{"formula": "cubic NaKInGaF6", "sg": "F-43m", "xc": "LDA", "remark": "doubtful: the cell and its end members may not have kept one structure", "mixing energy relative to NaIn2GaF6 and NaK2GaF6 in the Fm-3m structure [meV per atom]": -0.507}